RPBE gives Cu self-diffusion along the Σ17 (410)[001] symmetric tilt grain boundary in fcc Cu (remark: the same calculation in r2SCAN missed its lab check) a copper vacancy migration barrier in the [001] direction of 0.32 eV, a copper vacancy migration barrier in the [1$\bar{4}$0] direction of 0.57 eV and a Cu self-interstitial migration energy along [001] of 0.13 eV.
r2SCAN gives Cu self-diffusion along the coincidence interface of Cu(111) with Ti(0001) (CSL-type match of 4:3 surface cells, in-plane rotation 30°, Ti strain -0.6% and -0.6%) (remark: this method missed its lab check; an idealized interface; metastable, as the host can rebuild around the defect) a copper vacancy migration barrier in the [$\bar{1}$01] direction of 0.23 eV and a copper vacancy migration barrier in the [1$\bar{2}$1] direction of 0.23 eV.
PBEsol predicts that Cu self-diffusion along the coincidence interface of Cu(111) with C-terminated 3C-SiC(-1-1-1) (13:9 coincidence cell, rotation angle 13.9°, SiC strained by -1.4% and -1.4%) (remark: the same calculation in r2SCAN missed its lab check; an idealized interface) has a copper vacancy migration barrier in the [$\bar{1}$01] direction of 0.59 eV and a copper vacancy migration barrier in the [1$\bar{2}$1] direction of 0.59 eV.